Calculated properties

compound	symmetry	case	functional	remark	result
ScMoO4F(0 0 1) surface	No. 12	14.8 Å thick film	GGA-PBEsol	-	calculated minimum direct energy gap 3.756 eV
Cs2GeI4(1 0 0) surface	No. 139	5.8 Å thick film	HSE	-	calculated minimum direct energy gap 2.243 eV
RbBiF6	No. 148	-	r²SCAN	-	calculated minimum direct energy gap 3.950 eV
Mg2Cd2ZnS5(1 0 0) surface	No. 44	6.0 Å thick film	r2SCAN+D3(BJ)-ATM	-	calculated minimum direct energy gap 2.510 eV
ScOBr	No. 59	two-dimensional crystal, layer number N = 1	HSEsol	-	calculated minimum direct energy gap 4.916 eV; harmonic average of the effective mass of holes over crystal directions 1.028 m_e
Mg3BN3(0001) surface	No. 176	8.9 Å thick film	WC	-	calculated minimum direct energy gap 2.148 eV
PdTeO3	P21/m	sheet, 2 layers	r²SCAN	-	calculated minimum direct energy gap 1.400 eV
MgPdF4(0 1 0) surface	No. 65	6.7 Å thick film	HISS	doubtful	calculated minimum direct energy gap 2.477 eV
MgIn2Po4	I-42m	-	HISS	-	calculated minimum direct energy gap 0.742 eV; harmonic average of the effective mass of holes over crystal directions 0.145 m_e
SrCaAg2As2	P-3m1	(11-20) surface, 4.5 Å film	r²SCAN	-	calculated minimum direct energy gap 0.484 eV
SrCa2N2(11-20) surface	No. 164	9.8 Å thick film	GGA-PBEsol	-	calculated minimum direct energy gap 0.759 eV
Li2YO6I(11-20) surface	No. 148	5.1 Å thick film	HSE	-	calculated minimum direct energy gap 3.249 eV